First-principles data

We ran r2SCAN on AgCu2AsSe4 in I-42m and found that its ρ is 5.707 g/cm^3, its mean NN distance is 2.430 Å, its lattice parameter along the a axis is 5.804 Å, its lattice parameter c is 10.81 Å and its average of the 4 shortest interatomic distances from the As site is 2.413 Å.